DFT results

formula  space group  case  functional  remark  result
wurtzite AlN  P6_3mc  Al-site Ti (Ti_Al), lowest formation energy configuration for each q  DD-r2SCAN  not checked against measurements  trace of the relaxation volume tensor for q = -1, E_F at the VBM 7.8 Å³; trace of the relaxation volume tensor for q = -1, E_F at the CBM 0.8 Å³; strain derivative of the defect formation energy, dE_f/dε, for biaxial tension in the (001) plane, q = -1, E_F at the VBM -340 meV/%; rate of change of formation energy with axial tensile strain, stress applied along [100] only, charge -1, electron chemical potential at the valence band maximum -121 meV/%
diamond cubic Si  -  pair made of substitutional Ga and substitutional N (Ga_Si–N_Si), lowest formation energy configuration for each q  HSE06  -  V_rel (q = 0) -18.2 Å³; slope of the defect formation energy versus biaxial strain in the (001) plane (tensile positive) for charge state 0 140 meV/%; minimum ∂E_form/∂ε over orientations, uniaxial tension along [110] with lateral relaxation, charge state 0 40 meV/%; highest slope of formation energy vs. tensile strain among defect orientations, uniaxial stress along [110], charge 0 91 meV/%
4H-SiC  -  pair made of C-site P and a N interstitial (P_C–N_i), lowest formation energy configuration for each q  DD-r2SCAN  the pair may not be bound; not checked against measurements  trace of the relaxation volume tensor for q = +2, E_F at the VBM 18.2 Å³; trace of the relaxation volume tensor for q = +2, E_F at the CBM 19.1 Å³; strain derivative of the defect formation energy, dE_f/dε, for biaxial tension in the (001) plane, q = +2, E_F at the VBM -755 meV/%; lowest slope of formation energy vs. tensile strain among defect orientations, uniaxial stress along [100], charge +2, Fermi level at the valence band maximum -360 meV/%; upper limit over orientations of the formation energy vs. tensile strain slope, uniaxial stress along [100], charge +2, Fermi energy at the valence band edge -197 meV/%
m-HfO2  -  Hf-site Co (Co_Hf), lowest formation energy configuration for each q  DD-r2SCAN  not checked against measurements  trace of the relaxation volume tensor for q = -2, E_F at the VBM 3.6 Å³; trace of the relaxation volume tensor for q = -2, E_F at the CBM 1.1 Å³
beta-Si3N4  P6_3/m  pair made of Si-site B and N-site C (B_Si–C_N), lowest formation energy configuration for each q  HSE06  not checked against measurements  trace of the relaxation volume tensor for q = +1, E_F at the VBM -2.4 Å³; trace of the relaxation volume tensor for q = +1, E_F at the CBM -0.2 Å³